Crystal	Symmetry	Functional	Electron effective mass m* [m_0]
Ge5 Si9	R3m	PBEsol	0.26
ordered Mg0.4Zn0.6O	R3m	mBJ	0.39